Computed values

At the r2SCAN+rVV10 level, the band of the antisymmetric Si-C stretch of CH3 bonded to Si (mixed with the rock of CH3 bonded to Si; one mode per cell) at the reacting site before the step O-SiMe3* + MgCp2 → O-Mg(C5H5)* + Si(C5H5)Me3 (earlier: SiMe3(NMe2) binds at O-H and loses NMe2 as HNMe2) on alpha-cristobalite SiO2 (101) surface carrying 4.9 × 10¹⁴ single silanols/cm² (slab model with a cell area of 1.6 nm²) (remark: less sure, as it couples to atoms that were held) shows a portion of the band attributable to the stated motion of 43 %.